{"formula": "CaPbI4", "sg": "C2/m", "xc": "HSE06", "calculated band gap [eV]": 3.4}
{"formula": "VCoRb2S4", "sg": "Fddd", "xc": "r2SCAN+rVV10", "hydrostatic pressure coefficient of the energy gap [meV/GPa]": 6.5, "calculated slope of Eg versus the natural logarithm of volume [eV]": -0.14, "calculated volume deformation potential of the minimum direct band gap [eV]": 0.48, "d ln M/d ln V": 0.38, "incompressibility K [GPa]": 22.2}